Relaxed structures from a DFT study of the ligand transfer F* + BCl3 → Cl* + BFCl2, which hands Cl to a top Y atom (originally bonded to 3 O and 3 F) on fluorinated bixbyite Y2O3(111), with 3.1 F per nm²

They can include metastable forms and reference structures, such as a clean host or a free molecule. Learned potentials proposed many of the starting structures, and made any amorphous part.

A slab (F12O66Y48), relaxed in r2SCAN+rVV10 with the first 43 atoms held:
126
Lattice="14.9658 0 0 -7.4829 12.9608 0 0 0 25" pbc="T T F"
F 4.047 0.017 6.001
F 12.923 3.493 6
F 5.474 9.456 6.006
F 0.049 6.609 6.212
F -1.782 9.61 6.212
F 1.732 9.696 6.212
O 3.622 6.319 6.573
O -3.82 6.661 6.574
O 0.197 12.935 6.573
O 10.936 0.109 6.799
O 9.258 3.16 6.781
O 2.113 3.43 6.799
O 5.593 3.358 6.781
O 7.597 6.435 6.781
O 9.4 9.412 6.8
Y -1.973 5.538 7.064
Y 3.67 8.479 7.064
Y -1.698 11.896 7.064
Y 3.773 2.04 7.223
Y 7.346 2.067 7.154
Y 11.31 2.242 7.223
Y 9.499 5.325 7.154
Y 5.602 5.561 7.154
Y 7.366 8.671 7.223
Y 0 8.637 7.348
Y 1.765 5.469 7.401
Y -3.626 8.694 7.401
Y 1.86 11.75 7.402
Y 0.272 2.369 7.498
Y -5.563 11.536 7.499
Y 5.291 12.004 7.497
O 1.866 0.789 7.745
O 13.347 1.215 7.743
O 7.237 10.947 7.746
O 5.519 0.789 8.097
O 11.52 4.381 8.097
O -0.263 4.499 8.07
O 5.409 7.783 8.095
O 3.713 10.479 8.072
O -3.451 10.934 8.072
O -1.658 7.551 8.281
O 1.77 7.746 8.28
O -0.112 10.617 8.281
O 7.582 2.316 9.3
O 5.7 5.233 9.299
O 9.166 5.405 9.3
O 11.039 1.946 9.46
O 3.651 2.423 9.461
O 7.758 8.583 9.46
O 2.037 5.15 9.616
O -4.04 8.617 9.617
O 2.001 12.146 9.617
O 0.25 2.142 9.718
O -5.75 11.669 9.718
O 5.5 12.101 9.717
Y 2.118 0.932 10.097
Y 13.097 1.363 10.096
Y 7.233 10.657 10.097
Y 5.635 1.334 10.188
Y 10.99 4.209 10.188
Y 5.823 7.41 10.187
Y 0.004 4.321 10.298
Y 7.483 4.318 10.347
Y -3.74 10.793 10.298
Y 3.736 10.8 10.298
Y 9.147 1.225 10.458
Y 3.972 4.423 10.457
Y 1.873 7.278 10.51
Y 9.329 7.305 10.457
Y -2.116 7.695 10.509
Y 0.24 10.94 10.51
O -0.24 6.487 10.881
O 1.981 9.505 10.883
O -1.743 9.92 10.882
O 4.03 0.011 10.994
O 12.939 3.48 10.993
O 5.48 9.461 10.993
O 7.21 0.057 11.173
O 11.308 6.212 11.172
O 3.928 6.684 11.172
O 5.791 3.223 11.375
O 9.277 3.399 11.375
O 7.38 6.331 11.374
O 13.191 0.876 12.327
O 1.649 1.095 12.328
O 7.608 10.982 12.328
O 9.558 0.852 12.548
O 0.273 4.138 12.52
O 3.444 4.252 12.546
O 9.446 7.848 12.547
O -4.035 10.652 12.519
O 3.761 11.125 12.519
O 1.626 7.441 12.841
O -1.851 7.827 12.84
O 0.222 10.645 12.84
Y -0.244 6.257 13.11
Y 2.183 9.62 13.112
Y -1.943 10.038 13.112
Y -1.758 3.161 13.2
Y 5.621 9.854 13.2
Y -3.864 12.898 13.201
Y 7.482 12.958 13.256
Y 3.646 6.4 13.403
Y -3.762 6.599 13.402
Y 0.114 12.914 13.403
Y 11.309 0.151 13.549
Y 1.962 3.088 13.549
Y 9.364 3.066 13.525
Y 5.459 3.314 13.525
Y 7.625 6.572 13.525
Y 9.178 9.714 13.549
O -2.094 5.204 13.809
O 4.02 8.542 13.809
O -1.928 12.167 13.809
O 7.364 2.189 13.887
O 9.385 5.278 13.887
O 5.699 5.485 13.886
O 3.807 1.964 14.058
O 11.359 2.31 14.058
O 7.282 8.678 14.057
F -0.055 2.03 14.398
F 5.749 11.895 14.399
F -5.696 11.989 14.399
F 1.959 5.181 14.583
F -3.969 8.675 14.58
F 2.017 12.053 14.579

A slab (BCl3F12O66Y48), relaxed in r2SCAN+rVV10 with the first 43 atoms held:
130
Lattice="14.9658 0 0 -7.4829 12.9608 0 0 0 25" pbc="T T F"
F 4.047 0.017 6.001
F 12.923 3.493 6
F 5.474 9.456 6.006
F 0.049 6.609 6.212
F -1.782 9.61 6.212
F 1.732 9.696 6.212
O 3.622 6.319 6.573
O -3.82 6.661 6.574
O 0.197 12.935 6.573
O 10.936 0.109 6.799
O 9.258 3.16 6.781
O 2.113 3.43 6.799
O 5.593 3.358 6.781
O 7.597 6.435 6.781
O 9.4 9.412 6.8
Y -1.973 5.538 7.064
Y 3.67 8.479 7.064
Y -1.698 11.896 7.064
Y 3.773 2.04 7.223
Y 7.346 2.067 7.154
Y 11.31 2.242 7.223
Y 9.499 5.325 7.154
Y 5.602 5.561 7.154
Y 7.366 8.671 7.223
Y 0 8.637 7.348
Y 1.765 5.469 7.401
Y -3.626 8.694 7.401
Y 1.86 11.75 7.402
Y 0.272 2.369 7.498
Y -5.563 11.536 7.499
Y 5.291 12.004 7.497
O 1.866 0.789 7.745
O 13.347 1.215 7.743
O 7.237 10.947 7.746
O 5.519 0.789 8.097
O 11.52 4.381 8.097
O -0.263 4.499 8.07
O 5.409 7.783 8.095
O 3.713 10.479 8.072
O -3.451 10.934 8.072
O -1.658 7.551 8.281
O 1.77 7.746 8.28
O -0.112 10.617 8.281
O 7.58 2.331 9.297
O 5.711 5.242 9.307
O 9.16 5.429 9.306
O 11.039 1.936 9.449
O 3.653 2.425 9.459
O 7.766 8.58 9.474
O 2.034 5.153 9.619
O -4.054 8.618 9.628
O 2.005 12.143 9.611
O 0.251 2.148 9.718
O -5.749 11.664 9.721
O 5.495 12.1 9.711
Y 2.119 0.934 10.096
Y 13.1 1.361 10.083
Y 7.226 10.661 10.074
Y 5.636 1.337 10.189
Y 10.984 4.185 10.169
Y 5.826 7.411 10.191
Y 0.002 4.333 10.31
Y -3.726 10.792 10.309
Y 3.727 10.797 10.297
Y 9.141 1.22 10.444
Y 7.488 4.325 10.358
Y 3.975 4.426 10.454
Y 1.867 7.273 10.518
Y 9.335 7.309 10.507
Y -2.139 7.698 10.514
Y 0.244 10.94 10.502
O -0.259 6.504 10.902
O 1.981 9.496 10.885
O -1.728 9.916 10.879
O 4.028 0.008 10.992
O 12.942 3.471 10.982
O 5.475 9.466 10.985
O 11.282 6.171 11.134
O 7.218 0.061 11.152
O 3.931 6.684 11.172
O 5.797 3.228 11.374
O 9.276 3.387 11.366
O 7.405 6.36 11.407
O 13.192 0.866 12.31
O 1.646 1.098 12.32
O 7.598 10.992 12.305
O 9.566 0.845 12.529
O 0.291 4.166 12.532
O 3.457 4.249 12.539
O -4.034 10.624 12.536
O 3.745 11.115 12.522
O 9.552 7.866 12.681
O 1.619 7.427 12.846
O -2 7.809 12.807
O 0.245 10.66 12.82
Y -0.288 6.302 13.14
Y 2.17 9.599 13.121
Y -1.879 10.048 13.135
Y -0.005 0.02 13.247
Y -1.729 3.123 13.181
Y 5.584 9.855 13.189
Y -3.857 12.896 13.199
Y 11.2 6.406 13.343
Y 3.645 6.388 13.413
Y 0.126 12.919 13.392
Y 11.305 0.142 13.55
Y 9.359 3.025 13.515
Y 5.462 3.309 13.526
Y 9.082 9.805 13.485
Y 1.974 3.101 13.556
Y 7.62 6.57 13.562
O -1.91 12.192 13.747
O -2.07 5.14 13.765
O 4.014 8.534 13.807
O 7.36 2.176 13.876
O 9.345 5.219 13.861
O 5.706 5.485 13.891
O 3.812 1.959 14.047
O 11.371 2.299 14.038
O 7.262 8.692 14.026
F -0.044 2.019 14.395
F 5.752 11.893 14.381
F -5.725 12.004 14.382
F 2.051 5.146 14.624
F 2.018 12.09 14.587
F -3.272 7.147 15.617
Cl -3.71 9.771 15.59
Cl -0.918 8.495 15.653
B -2.719 8.243 16.254
Cl -2.8 8.155 18.034

A slab (BCl3F12O66Y48), relaxed in r2SCAN+rVV10 with the first 43 atoms held:
130
Lattice="14.9658 0 0 -7.4829 12.9608 0 0 0 25" pbc="T T F"
F 4.047 0.017 6.001
F 12.923 3.493 6
F 5.474 9.456 6.006
F 0.049 6.609 6.212
F -1.782 9.61 6.212
F 1.732 9.696 6.212
O 3.622 6.319 6.573
O -3.82 6.661 6.574
O 0.197 12.935 6.573
O 10.936 0.109 6.799
O 9.258 3.16 6.781
O 2.113 3.43 6.799
O 5.593 3.358 6.781
O 7.597 6.435 6.781
O 9.4 9.412 6.8
Y -1.973 5.538 7.064
Y 3.67 8.479 7.064
Y -1.698 11.896 7.064
Y 3.773 2.04 7.223
Y 7.346 2.067 7.154
Y 11.31 2.242 7.223
Y 9.499 5.325 7.154
Y 5.602 5.561 7.154
Y 7.366 8.671 7.223
Y 0 8.637 7.348
Y 1.765 5.469 7.401
Y -3.626 8.694 7.401
Y 1.86 11.75 7.402
Y 0.272 2.369 7.498
Y -5.563 11.536 7.499
Y 5.291 12.004 7.497
O 1.866 0.789 7.745
O 13.347 1.215 7.743
O 7.237 10.947 7.746
O 5.519 0.789 8.097
O 11.52 4.381 8.097
O -0.263 4.499 8.07
O 5.409 7.783 8.095
O 3.713 10.479 8.072
O -3.451 10.934 8.072
O -1.658 7.551 8.281
O 1.77 7.746 8.28
O -0.112 10.617 8.281
O 7.6 2.304 9.307
O 5.712 5.23 9.297
O 9.169 5.396 9.304
O 11.035 1.941 9.471
O 3.65 2.426 9.451
O 7.76 8.581 9.46
O 2.037 5.148 9.609
O -4.04 8.615 9.616
O 1.999 12.149 9.631
O 0.251 2.145 9.712
O -5.75 11.67 9.714
O 5.495 12.105 9.72
Y 2.119 0.933 10.085
Y 13.102 1.367 10.08
Y 7.233 10.656 10.093
Y 5.629 1.342 10.178
Y 10.989 4.203 10.19
Y 5.825 7.409 10.188
Y 0.008 4.327 10.293
Y -3.739 10.791 10.297
Y 3.729 10.799 10.315
Y 7.487 4.31 10.353
Y 3.975 4.425 10.445
Y 9.15 1.214 10.501
Y 1.877 7.275 10.502
Y 9.33 7.301 10.459
Y -2.116 7.696 10.509
Y 0.242 10.938 10.524
O -0.239 6.492 10.876
O 1.976 9.498 10.883
O -1.742 9.921 10.889
O 4.025 0.013 10.981
O 12.947 3.484 10.984
O 5.479 9.468 10.988
O 7.195 0.071 11.169
O 11.309 6.207 11.173
O 3.931 6.675 11.155
O 5.784 3.226 11.363
O 9.284 3.378 11.394
O 7.384 6.327 11.375
O 13.204 0.883 12.316
O 1.65 1.103 12.311
O 7.622 10.98 12.315
O 0.28 4.152 12.516
O 3.443 4.248 12.532
O -4.044 10.647 12.509
O 9.551 0.794 12.633
O 9.449 7.84 12.55
O 3.75 11.134 12.554
O 1.634 7.416 12.831
O -1.851 7.827 12.832
O 0.222 10.675 12.847
Y -0.245 6.269 13.109
Y 2.175 9.562 13.131
Y -1.947 10.034 13.122
Y -1.736 3.189 13.188
Y 5.626 9.854 13.197
Y -3.897 12.902 13.181
Y -7.458 12.954 13.242
Y 7.478 0.005 13.38
Y 3.655 6.386 13.395
Y -3.761 6.599 13.403
Y 11.426 0.2 13.527
Y 9.363 3.065 13.545
Y 5.439 3.326 13.513
Y 7.626 6.571 13.527
Y 9.182 9.709 13.548
Y 1.963 3.095 13.55
O 4.048 8.513 13.745
O 7.337 2.217 13.847
O -2.086 5.214 13.809
O -1.979 12.17 13.778
O 9.387 5.274 13.889
O 5.701 5.485 13.88
O 3.798 1.962 14.046
O 11.383 2.338 14.022
O 7.288 8.678 14.052
F -0.051 2.03 14.381
F 5.802 11.903 14.368
F -5.7 11.991 14.393
F 1.982 5.165 14.588
F -3.947 8.687 14.563
F 2.009 11.874 14.557
B 1.889 11.651 15.979
Cl 1.742 9.805 16.162
Cl 0.367 12.537 16.489
Cl 3.438 12.341 16.683

A slab (BCl3F12O66Y48), relaxed in r2SCAN+rVV10 with the first 43 atoms held:
130
Lattice="14.9658 0 0 -7.4829 12.9608 0 0 0 25" pbc="T T F"
F 4.047 0.017 6.001
F 12.923 3.493 6
F 5.474 9.456 6.006
F 0.049 6.609 6.212
F -1.782 9.61 6.212
F 1.732 9.696 6.212
O 3.622 6.319 6.573
O -3.82 6.661 6.574
O 0.197 12.935 6.573
O 10.936 0.109 6.799
O 9.258 3.16 6.781
O 2.113 3.43 6.799
O 5.593 3.358 6.781
O 7.597 6.435 6.781
O 9.4 9.412 6.8
Y -1.973 5.538 7.064
Y 3.67 8.479 7.064
Y -1.698 11.896 7.064
Y 3.773 2.04 7.223
Y 7.346 2.067 7.154
Y 11.31 2.242 7.223
Y 9.499 5.325 7.154
Y 5.602 5.561 7.154
Y 7.366 8.671 7.223
Y 0 8.637 7.348
Y 1.765 5.469 7.401
Y -3.626 8.694 7.401
Y 1.86 11.75 7.402
Y 0.272 2.369 7.498
Y -5.563 11.536 7.499
Y 5.291 12.004 7.497
O 1.866 0.789 7.745
O 13.347 1.215 7.743
O 7.237 10.947 7.746
O 5.519 0.789 8.097
O 11.52 4.381 8.097
O -0.263 4.499 8.07
O 5.409 7.783 8.095
O 3.713 10.479 8.072
O -3.451 10.934 8.072
O -1.658 7.551 8.281
O 1.77 7.746 8.28
O -0.112 10.617 8.281
O 7.583 2.321 9.292
O 5.708 5.237 9.297
O 9.177 5.438 9.311
O 11.042 1.947 9.46
O 3.656 2.43 9.452
O 7.762 8.586 9.474
O 2.044 5.148 9.611
O -4.047 8.615 9.629
O 2.002 12.143 9.616
O 0.247 2.137 9.713
O -5.756 11.672 9.726
O 5.505 12.097 9.719
Y 2.126 0.939 10.084
Y 13.098 1.36 10.099
Y 7.242 10.655 10.111
Y 5.64 1.34 10.181
Y 10.991 4.216 10.192
Y 5.83 7.401 10.186
Y 0.011 4.318 10.294
Y 7.49 4.325 10.339
Y -3.735 10.793 10.295
Y 3.731 10.805 10.289
Y 9.142 1.224 10.443
Y 3.977 4.425 10.454
Y 1.881 7.28 10.506
Y 9.326 7.322 10.518
Y -2.102 7.691 10.51
Y 0.226 10.933 10.514
O -0.223 6.479 10.866
O 1.989 9.516 10.888
O -1.754 9.912 10.885
O 4.038 0.014 10.972
O 12.937 3.476 10.998
O 5.48 9.461 10.985
O 7.205 0.05 11.16
O 11.293 6.231 11.2
O 3.935 6.679 11.159
O 9.274 3.389 11.35
O 5.797 3.227 11.365
O 7.391 6.332 11.391
O 13.2 0.839 12.339
O 1.669 1.126 12.3
O 7.594 10.932 12.405
O 9.537 0.85 12.534
O 0.28 4.129 12.503
O 3.446 4.26 12.541
O -4.053 10.672 12.509
O 3.801 11.134 12.531
O 9.383 7.872 12.669
O 1.634 7.452 12.829
O -1.803 7.795 12.797
O 0.206 10.627 12.83
Y -0.208 6.243 13.111
Y 2.166 9.623 13.116
Y -1.968 10.006 13.137
Y 0.055 0.027 13.242
Y -1.748 3.161 13.206
Y 5.556 9.871 13.163
Y -3.83 12.931 13.183
Y 3.656 6.393 13.393
Y -3.711 6.599 13.413
Y 0.1 12.896 13.396
Y 9.359 3.037 13.5
Y 5.465 3.31 13.518
Y 11.28 0.179 13.55
Y 1.966 3.1 13.55
Y 7.687 6.459 13.567
Y 9.275 9.791 13.648
O 4.023 8.529 13.719
O -2.069 5.202 13.818
O 9.441 5.226 13.812
O 5.717 5.472 13.847
O -1.927 12.149 13.8
O 7.354 2.175 13.871
O 3.813 1.979 14.049
O 11.356 2.324 14.022
O 7.195 8.671 14.274
F -5.62 12.09 14.343
F -0.028 2.053 14.371
F -3.695 8.782 14.441
F 1.911 5.209 14.541
F 1.991 12.016 14.527
Cl 5.788 11.936 15.1
B 7.288 8.438 15.658
F 7.795 7.116 15.87
Cl 8.72 9.617 16.351
Cl 5.775 8.691 16.653

A slab (BCl3F12O66Y48), relaxed in r2SCAN+rVV10 with the first 43 atoms held:
130
Lattice="14.9658 0 0 -7.4829 12.9608 0 0 0 25" pbc="T T F"
F 4.047 0.017 6.001
F 12.923 3.493 6
F 5.474 9.456 6.006
F 0.049 6.609 6.212
F -1.782 9.61 6.212
F 1.732 9.696 6.212
O 3.622 6.319 6.573
O -3.82 6.661 6.574
O 0.197 12.935 6.573
O 10.936 0.109 6.799
O 9.258 3.16 6.781
O 2.113 3.43 6.799
O 5.593 3.358 6.781
O 7.597 6.435 6.781
O 9.4 9.412 6.8
Y -1.973 5.538 7.064
Y 3.67 8.479 7.064
Y -1.698 11.896 7.064
Y 3.773 2.04 7.223
Y 7.346 2.067 7.154
Y 11.31 2.242 7.223
Y 9.499 5.325 7.154
Y 5.602 5.561 7.154
Y 7.366 8.671 7.223
Y 0 8.637 7.348
Y 1.765 5.469 7.401
Y -3.626 8.694 7.401
Y 1.86 11.75 7.402
Y 0.272 2.369 7.498
Y -5.563 11.536 7.499
Y 5.291 12.004 7.497
O 1.866 0.789 7.745
O 13.347 1.215 7.743
O 7.237 10.947 7.746
O 5.519 0.789 8.097
O 11.52 4.381 8.097
O -0.263 4.499 8.07
O 5.409 7.783 8.095
O 3.713 10.479 8.072
O -3.451 10.934 8.072
O -1.658 7.551 8.281
O 1.77 7.746 8.28
O -0.112 10.617 8.281
O 7.581 2.329 9.297
O 5.707 5.239 9.303
O 9.167 5.421 9.304
O 11.039 1.945 9.454
O 3.651 2.424 9.461
O 7.762 8.584 9.469
O 2.039 5.148 9.616
O -4.043 8.617 9.622
O 2.003 12.149 9.614
O 0.25 2.141 9.717
O -5.751 11.666 9.721
O 5.494 12.1 9.715
Y 2.118 0.931 10.098
Y 13.097 1.362 10.089
Y 7.227 10.66 10.088
Y 5.632 1.34 10.187
Y 10.99 4.203 10.18
Y 5.827 7.412 10.189
Y 0.005 4.323 10.301
Y -3.734 10.79 10.305
Y 3.726 10.798 10.299
Y 9.144 1.228 10.448
Y 7.488 4.325 10.352
Y 3.976 4.426 10.455
Y 1.87 7.273 10.51
Y 9.336 7.313 10.484
Y -2.114 7.698 10.514
Y 0.238 10.947 10.504
O -0.242 6.487 10.881
O 1.976 9.498 10.88
O -1.739 9.92 10.879
O 4.029 0.009 10.998
O 12.94 3.475 10.988
O 5.472 9.465 10.991
O 7.211 0.071 11.157
O 11.303 6.198 11.162
O 3.933 6.684 11.173
O 5.795 3.23 11.374
O 9.279 3.398 11.37
O 7.397 6.347 11.392
O 13.183 0.871 12.321
O 1.646 1.094 12.327
O 7.596 10.99 12.321
O 9.56 0.854 12.537
O 0.28 4.138 12.526
O 3.45 4.251 12.543
O -4.033 10.635 12.535
O 3.737 11.117 12.527
O 9.504 7.87 12.607
O 1.625 7.426 12.837
O -1.874 7.815 12.824
O 0.235 10.68 12.802
Y -0.254 6.26 13.126
Y 2.156 9.602 13.115
Y -1.913 10.045 13.127
Y -1.75 3.139 13.19
Y 5.59 9.854 13.196
Y -3.861 12.893 13.206
Y 14.958 0.01 13.253
Y 3.647 6.396 13.404
Y -3.753 6.515 13.377
Y 0.114 12.928 13.386
Y 1.97 3.089 13.55
Y 9.365 3.051 13.519
Y 5.46 3.317 13.524
Y 7.63 6.575 13.543
Y 9.117 9.768 13.524
Y 11.298 0.146 13.551
O -2.096 5.167 13.79
O 4.002 8.541 13.821
O -1.919 12.177 13.798
O 7.363 2.194 13.883
O 9.38 5.256 13.873
O 5.707 5.489 13.889
O 7.26 8.684 14.033
O 3.812 1.961 14.054
O 11.362 2.3 14.057
F -0.053 2.024 14.4
F 5.742 11.894 14.393
F -5.716 12.003 14.392
F 2.003 5.161 14.604
F 1.992 12.09 14.6
Cl -3.754 8.782 15.225
F -0.449 7.01 15.633
Cl -0.007 9.6 15.845
B -0.585 8.052 16.439
Cl -1.216 7.845 18.023

A slab (ClF11O66Y48), relaxed in r2SCAN+rVV10 with the first 43 atoms held:
126
Lattice="14.9658 0 0 -7.4829 12.9608 0 0 0 25" pbc="T T F"
F 4.047 0.017 6.001
F 12.923 3.493 6
F 5.474 9.456 6.006
F 0.049 6.609 6.212
F -1.782 9.61 6.212
F 1.732 9.696 6.212
O 3.622 6.319 6.573
O -3.82 6.661 6.574
O 0.197 12.935 6.573
O 10.936 0.109 6.799
O 9.258 3.16 6.781
O 2.113 3.43 6.799
O 5.593 3.358 6.781
O 7.597 6.435 6.781
O 9.4 9.412 6.8
Y -1.973 5.538 7.064
Y 3.67 8.479 7.064
Y -1.698 11.896 7.064
Y 3.773 2.04 7.223
Y 7.346 2.067 7.154
Y 11.31 2.242 7.223
Y 9.499 5.325 7.154
Y 5.602 5.561 7.154
Y 7.366 8.671 7.223
Y 0 8.637 7.348
Y 1.765 5.469 7.401
Y -3.626 8.694 7.401
Y 1.86 11.75 7.402
Y 0.272 2.369 7.498
Y -5.563 11.536 7.499
Y 5.291 12.004 7.497
O 1.866 0.789 7.745
O 13.347 1.215 7.743
O 7.237 10.947 7.746
O 5.519 0.789 8.097
O 11.52 4.381 8.097
O -0.263 4.499 8.07
O 5.409 7.783 8.095
O 3.713 10.479 8.072
O -3.451 10.934 8.072
O -1.658 7.551 8.281
O 1.77 7.746 8.28
O -0.112 10.617 8.281
O 7.581 2.316 9.297
O 5.697 5.232 9.297
O 9.168 5.405 9.299
O 11.041 1.943 9.464
O 3.652 2.426 9.457
O 7.759 8.584 9.461
O 2.036 5.152 9.617
O -4.039 8.615 9.614
O 2.002 12.147 9.62
O 0.248 2.139 9.719
O -5.752 11.67 9.721
O 5.502 12.101 9.717
Y 2.122 0.934 10.09
Y 13.098 1.358 10.102
Y 7.233 10.658 10.101
Y 5.633 1.336 10.186
Y 10.992 4.206 10.189
Y 5.825 7.405 10.183
Y 0.004 4.322 10.299
Y 7.482 4.319 10.342
Y -3.74 10.791 10.297
Y 3.74 10.804 10.303
Y 9.141 1.226 10.451
Y 3.971 4.425 10.456
Y 1.875 7.285 10.513
Y 9.332 7.305 10.458
Y -2.114 7.693 10.508
Y 0.237 10.938 10.512
O -0.238 6.489 10.879
O 1.991 9.515 10.893
O -1.745 9.916 10.881
O 4.031 0.011 10.987
O 12.94 3.469 11.001
O 5.477 9.454 10.981
O 7.203 0.054 11.167
O 11.311 6.208 11.173
O 3.929 6.685 11.171
O 5.79 3.225 11.372
O 9.271 3.402 11.368
O 7.383 6.329 11.371
O 1.665 1.112 12.319
O 7.584 10.992 12.347
O 13.189 0.847 12.354
O 9.529 0.861 12.545
O 0.277 4.144 12.514
O 3.445 4.258 12.545
O 9.456 7.852 12.547
O -4.041 10.651 12.512
O 3.799 11.132 12.538
O 1.624 7.453 12.84
O -1.849 7.823 12.836
O 0.213 10.64 12.833
Y -0.237 6.259 13.112
Y 2.184 9.635 13.124
Y -1.952 10.03 13.113
Y 0.041 0.024 13.248
Y -1.758 3.165 13.21
Y 5.622 9.799 13.191
Y -3.854 12.903 13.197
Y 3.641 6.398 13.401
Y -3.756 6.6 13.402
Y 0.098 12.913 13.4
Y 11.27 0.175 13.547
Y 9.347 3.077 13.519
Y 5.456 3.318 13.523
Y 7.63 6.562 13.521
Y 1.964 3.099 13.552
Y 9.177 9.718 13.555
O -2.086 5.206 13.813
O 4.011 8.531 13.806
O -1.933 12.159 13.813
O 7.351 2.19 13.888
O 9.391 5.28 13.886
O 5.698 5.487 13.883
O 11.341 2.334 14.032
O 7.29 8.655 14.042
O 3.807 1.969 14.056
F -0.033 2.059 14.385
F -5.662 11.999 14.379
F 1.985 12.032 14.549
F 1.944 5.193 14.575
F -3.951 8.693 14.571
Cl 5.79 11.883 15.125
